Simulation summary

LaTlSiSe<sub>4</sub> (space group P2<sub>1</sub>, No. 4) by r2SCAN+rVV10 → cell volume per atom 28.4 Å3/atom
AgPbCdO4 (space group Imma) by r²SCAN → cell volume per atom 14.8 Å3/atom